InBNSb (space group P3m1, trigonal) | PBE+D3(BJ) | Hill shear modulus 45.27 GPa | Hill Young's modulus EH 116.6 GPa | second-order elastic constant C11 166.8 GPa | second-order elastic constant C12 66.07 GPa | second-order elastic constant C13 33.61 GPa | second-order elastic constant C33 224.0 GPa
CdCl2 (space group R-3m, rhombohedral) | PBE+D3(BJ) | Hill shear modulus 10.39 GPa | Hill Young's modulus EH 26.96 GPa | second-order elastic constant C11 55.28 GPa | second-order elastic constant C12 21.75 GPa | second-order elastic constant C13 11.40 GPa
GeSn2N4 (space group P21/m, monoclinic) | SevenNet-l3i5 (machine-learned potential) | Hill shear modulus 40.37 GPa | Hill Young's modulus EH 109.1 GPa | νH 0.351 | empirically predicted hardness HV 6.096 GPa | isotropic aggregate VP 5.648 km/s | polycrystalline transverse sound velocity 2.708 km/s
TlCaF3 (space group Pm-3m), on the lattice of CsCaF3 | PBEsol | Hill shear modulus 22.79 GPa | Hill Young's modulus EH 58.66 GPa | second-order elastic constant C11 95.87 GPa | second-order elastic constant C12 20.80 GPa | second-order elastic constant C44 16.13 GPa
ordered MgS0.5Se0.5 (space group P-4m2, tetragonal) | PET-OMAD-S (machine-learned potential) | Hill shear modulus 14.06 GPa | Hill Young's modulus EH 38.56 GPa | second-order elastic constant C11 73.76 GPa | second-order elastic constant C12 30.68 GPa | second-order elastic constant C13 44.88 GPa | second-order elastic constant C33 59.89 GPa
HfTi2N3 (space group C2/m, monoclinic) | PET-OMat-S (machine-learned potential) | Hill shear modulus 146.0 GPa | Hill Young's modulus EH 367.7 GPa | νH 0.260 | isotropic aggregate VP 7.306 km/s | polycrystalline transverse sound velocity 4.163 km/s | Debye temperature from elastic constants 631.3 K
Sc6YN7 (space group R-3m, rhombohedral) | PET-OMAD-S (machine-learned potential) | Hill shear modulus 157.3 GPa | Hill Young's modulus EH 372.1 GPa | second-order elastic constant C11 402.8 GPa | second-order elastic constant C12 92.97 GPa | second-order elastic constant C13 88.93 GPa | second-order elastic constant C33 412.2 GPa
ordered GaP0.25As0.25Sb0.5 (space group P1, triclinic), ordered, space group P1, 58% unlike pairs | SevenNet-l3i5 (machine-learned potential) | Hill shear modulus 26.32 GPa | Hill Young's modulus EH 67.62 GPa | maximum phonon frequency at Γ (simulation cell) 315.7 cm-1 | E_rel (reference: Cm ordering, 46% unlike pairs) -7.567 meV per atom
AuScHg2 (space group Fm-3m, cubic) | PET-MAD-S 1.6 (machine-learned potential) | Hill shear modulus 21.47 GPa | Hill Young's modulus EH 59.48 GPa | second-order elastic constant C11 94.85 GPa | second-order elastic constant C12 82.44 GPa | second-order elastic constant C44 45.93 GPa | νH 0.386
Na2BiAsSnS6 (space group P3, trigonal) | MACE-MPA-0 (machine-learned potential) | Hill shear modulus 9.78 GPa | Hill Young's modulus EH 26.15 GPa | second-order elastic constant C11 59.80 GPa | second-order elastic constant C12 26.24 GPa | second-order elastic constant C13 11.20 GPa | second-order elastic constant C33 36.40 GPa
Mn2Cu3Ni3 (space group P-4m2) | MACE-MPA-0 (machine-learned potential) | Hill shear modulus 71.05 GPa | Hill Young's modulus EH 184.3 GPa | second-order elastic constant C11 204.8 GPa | second-order elastic constant C12 126.3 GPa | second-order elastic constant C13 124.6 GPa | second-order elastic constant C33 203.0 GPa
La2CoO4 (space group I4/mmm) | PET-OMat-S (machine-learned potential) | Hill shear modulus 57.74 GPa | Hill Young's modulus EH 145.7 GPa | second-order elastic constant C11 189.7 GPa | second-order elastic constant C12 7.10 GPa | second-order elastic constant C13 83.09 GPa | second-order elastic constant C33 234.3 GPa
GaAlP2 (space group P3m1), on the lattice of GaAlAs2 | PBE | Hill shear modulus 42.53 GPa | Hill Young's modulus EH 96.06 GPa | second-order elastic constant C11 104.8 GPa | second-order elastic constant C12 17.27 GPa | second-order elastic constant C13 7.47 GPa
NiCoC2O6 (space group R-3) | PET-OMat-S (machine-learned potential) | Hill shear modulus 65.68 GPa | Hill Young's modulus EH 167.0 GPa | second-order elastic constant C11 265.6 GPa | second-order elastic constant C12 88.97 GPa | second-order elastic constant C13 67.64 GPa | second-order elastic constant C33 158.2 GPa
AlSc2N3 (space group Immm, orthorhombic) | PET-OMat-S (machine-learned potential) | Hill shear modulus 146.5 GPa | Hill Young's modulus EH 356.4 GPa
Al5BSb6 (space group P3m1, trigonal) | PBEsol | Hill shear modulus 29.44 GPa | Hill Young's modulus EH 75.37 GPa | second-order elastic constant C11 96.28 GPa | second-order elastic constant C12 38.10 GPa | second-order elastic constant C13 29.66 GPa | second-order elastic constant C33 128.3 GPa
Ta5MoN6 (space group P-6m2, hexagonal) | PET-OMat-S (machine-learned potential) | Hill shear modulus 204.8 GPa | Hill Young's modulus EH 512.5 GPa | second-order elastic constant C11 622.9 GPa | second-order elastic constant C12 195.8 GPa | second-order elastic constant C13 180.7 GPa | second-order elastic constant C33 734.3 GPa
ordered ScIn0.5Ga0.5S3 (space group R3, rhombohedral) | SevenNet-l3i5 (machine-learned potential) | Hill shear modulus 23.10 GPa | Hill Young's modulus EH 62.55 GPa | second-order elastic constant C11 109.7 GPa | second-order elastic constant C12 61.23 GPa | second-order elastic constant C13 48.39 GPa | second-order elastic constant C33 106.8 GPa
TiCo6Sn3Si3 (space group P3m1, trigonal) | PET-OMat-S (machine-learned potential) | Hill shear modulus 74.94 GPa | Hill Young's modulus EH 194.3 GPa | second-order elastic constant C11 244.8 GPa | second-order elastic constant C12 95.30 GPa | second-order elastic constant C13 101.6 GPa | second-order elastic constant C33 372.9 GPa
PtCoGeSi (space group Pmc21, orthorhombic) | SevenNet-0 (machine-learned potential) | Hill shear modulus 40.15 GPa | Hill Young's modulus EH 109.8 GPa
B2 CoAl | EAM (force field) | Hill shear modulus 106.6 GPa | Hill Young's modulus EH 260.8 GPa | second-order elastic constant C11 261.7 GPa | second-order elastic constant C12 104.6 GPa | second-order elastic constant C44 130.8 GPa; vs measured: Young's modulus 294 GPa (B2)
γ-CuI (space group F-43m) | PBEsol | Hill shear modulus 16.99 GPa | Hill Young's modulus EH 45.63 GPa | second-order elastic constant C11 61.24 GPa | second-order elastic constant C12 42.08 GPa | second-order elastic constant C44 24.92 GPa; vs measured: C11 45.1 GPa (sphalerite), C12 30.7 GPa (sphalerite), C44 18.2 GPa (sphalerite)
Fe6PtNi (space group P-6m2) | MACE-MPA-0 (machine-learned potential) | Hill shear modulus 27.99 GPa | Hill Young's modulus EH 78.72 GPa | second-order elastic constant C11 178.1 GPa | second-order elastic constant C12 154.6 GPa | second-order elastic constant C13 83.35 GPa | second-order elastic constant C33 258.4 GPa
ordered Sn0.25Ge0.75 (space group P-4m2, tetragonal) | GFN1-xTB (tight binding) | Hill shear modulus 26.81 GPa | Hill Young's modulus EH 71.19 GPa | second-order elastic constant C11 106.2 GPa | second-order elastic constant C12 45.55 GPa | second-order elastic constant C13 55.82 GPa | second-order elastic constant C33 93.40 GPa